Simulation summary

[DFT (r2SCAN)] Hf6O in #163, neutral O vacancy (VO), 42-atom cell: near-Fermi-level density of states (DOS, window half-width ≈ 0.4 eV) = 0.562 states/eV per atom
[DFT (PBEsol)] zircon-type HfSiO4, (110) surface, 6.9 Å film: calculated minimum vertical band gap = 4.359 eV